DFT results

| crystal | system | functional | remark | result |
|---|---|---|---|---|
| WF6 adsorption complex on OH-covered amorphous HfO2, with 6.7 OH groups/nm² | coverage 0.84 per nm², intact | RPBE-D3//r2SCAN+rVV10 | not checked against measurements; partly dissociated, with a bond stretched by over 18%; one small patch, and a learned potential made the glass; a bond of the surface opens | Ead (negative values indicate attraction to the surface) -1.13 eV |
| SiH3N(CH3)2 adsorbed on Si-terminated CoSi2(111) precovered with 3.6 N(CH3)2 per nm² | 1.12 nm² cell | r2SCAN+rVV10//rev-vdW-DF2 | the same calculation in rev-vdW-DF2 missed its lab check on clean surfaces | adsorption energy, with more negative values meaning stronger binding -0.50 eV |
| benzene adsorbed on Ru(0001), with a quarter layer of O in hcp hollows (2×2) | coverage 0.99 per nm², intact | rev-vdW-DF2 | not checked against measurements | Ead (negative values indicate attraction to the surface) -0.92 eV |
| MoF3 adsorbed on Mo(110) | - | RPBE//rev-vdW-DF2 | the same calculation in rev-vdW-DF2 missed its lab check; some starts fell apart, so it may be short-lived | adsorption energy, with more negative values meaning stronger binding -3.05 eV; formation energy relative to Mo(s), HF(g) and H2(g) -2.10 eV |
| SiI3N(C(CH3)(NCH(CH3)2))(CH(CH3)2) adsorbed on Ni-terminated δ-Ni2Si(100) (axes b < a < c) | - | r2SCAN+rVV10//rev-vdW-DF2 | the same calculation in rev-vdW-DF2 missed its lab check; a lower, chelated state may have been missed | adsorption energy, with more negative values meaning stronger binding -2.21 eV; E_form relative to CH4, NH3, SiH4, HI and H2 gases 2.70 eV |
| H2 adsorbed on Rh(111) precovered with 7.9 O per nm² | 1.01 nm² cell | r2SCAN+rVV10//rev-vdW-DF2 | the same calculation in rev-vdW-DF2 missed its lab check on clean surfaces; the slab's lower magnetic state isn't used | adsorption energy, with more negative values meaning stronger binding -0.08 eV |
| adsorbed Co(CO)3(NO) on CoSi(100) (mixed Co/Si termination, Cl precoverage 6.8 nm⁻²) | 1.17 nm² cell | RPBE//rev-vdW-DF2 | the same calculation in rev-vdW-DF2 missed its lab check on clean surfaces; the surface itself rearranges; a bond is so stretched that an adsorbate may be little more than its pieces; the layer rearranges into a higher form than its reference, and a lower one may exist | adsorption energy, with more negative values meaning stronger binding 1.41 eV |
| acetone adsorbed on amorphous SiO2 with 2.1 OSiMe3 and 2.1 OH per nm² | coverage 0.69 per nm², intact | ωB97M-V//r2SCAN+rVV10 | not checked against measurements; distant slab atoms move, so it may depend on the cell's size; one small patch, and a learned potential made the glass; the surface is metastable, as it has a lower form; at best metastable, as a reacted form is lower in r2SCAN+rVV10 | Ead (negative values indicate attraction to the surface) -0.73 eV |
| pyrrolidine adsorbed on hydroxylated α-Al2O3(0001), with 15.3 bridging OH per nm² | coverage 0.73 per nm², intact | rev-vdW-DF2//r2SCAN+rVV10 | not checked against measurements | Ead (negative values indicate attraction to the surface) -0.67 eV |
| MoCl5* on the Si-terminated hexagonal MoSi2(10-11) surface | - | optB88-vdW//rev-vdW-DF2 | the same calculation in rev-vdW-DF2 missed its lab check; the surface itself rearranges | adsorption energy, with more negative values meaning stronger binding -3.00 eV; formation energy relative to Mo(s), HCl(g) and H2(g) -4.02 eV |
| SiMe4 adsorbed on bare Cu(111) | coverage 1.14 per nm², intact | rev-vdW-DF2 | the same calculation in r2SCAN+rVV10 missed its lab check | Ead (negative values indicate attraction to the surface) -0.37 eV |
| aniline adsorbed on bare β-Si3N4(0001) | coverage 0.67 per nm², intact | rev-vdW-DF2//r2SCAN+rVV10 | not checked against measurements; the surface is metastable, as it has a lower form | Ead (negative values indicate attraction to the surface) -3.81 eV |
| TiCl4 adsorbed on GaN(10-10), with one NH2 on each top Ga and one H on each top N | coverage 1.01 per nm², intact | HSE06-D3//r2SCAN+rVV10 | not checked against measurements | Ead (negative values indicate attraction to the surface) -2.11 eV |
| Si(nPr)(OMe)3 adsorbed on Si(100)-(2×1), with one OH and one H on each dimer, and every OH on the same side of the row | coverage 0.42 per nm², intact | r2SCAN+rVV10 | not checked against measurements | Ead (negative values indicate attraction to the surface) -0.85 eV |
| CF4 on Si0.5Ge0.5(100) where every dimer has OH on its Si atom and H on its Ge atom, these alternating sides along the row | coverage 0.82 per nm², intact | ωB97M-V//r2SCAN+rVV10 | not checked against measurements; one random arrangement of the alloy | Ead (negative values indicate attraction to the surface) -0.24 eV |
| Hf(OtBu)4 adsorbed on TiN(111), with a full layer of NH in the places of the next N | coverage 0.68 per nm², intact | vdW-DF2 | not checked against measurements; an idealized termination | Ead (negative values indicate attraction to the surface) -0.95 eV |
| H(ads) on amorphous Ta2O5, OH coverage 4.7 groups/nm² | coverage 0.79 per nm² | HSE06-D3//r2SCAN+rVV10 | not checked against measurements; one small patch, and a learned potential made the glass; the surface is metastable, as it has a lower form | Ead (negative values indicate attraction to the surface) -1.66 eV; ΔE_ads relative to ½ H2(g) 0.61 eV |
| F* on Ni/Si-terminated NiSi(111) | - | r2SCAN+rVV10//rev-vdW-DF2 | the same calculation in rev-vdW-DF2 missed its lab check | adsorption energy, with more negative values meaning stronger binding -5.63 eV; formation energy relative to HF(g) and H2(g) -1.96 eV |
| cyclo[CH2CH2CH2CH2CH2CH2] adsorbed on Mo/N-terminated β-Mo2N(001) | - | rev-vdW-DF2 | this method missed its lab check | adsorption energy, with more negative values meaning stronger binding -0.68 eV; formation energy relative to CH4(g) and H2(g) 3.13 eV |
| N2H4 adsorbed on bare Cu2O(111) | coverage 0.81 per nm², intact | r2SCAN+rVV10 | - | Ead (negative values indicate attraction to the surface) -1.78 eV |